DFT-r2SCAN run on amorphous InGaZnO4 of low density (5.53 g/cm³), O atom (bonded to 1 In, 1 Ga and 1 Zn at 1.81 to 2.07 Å), defect-free, quenched sample 2 (remark: such values missed their lab check; a learned potential made the glass) finished: ¹⁷O NMR quadrupolar coupling parameter C_Q = 4.89 MHz, quadrupolar asymmetry = 0.68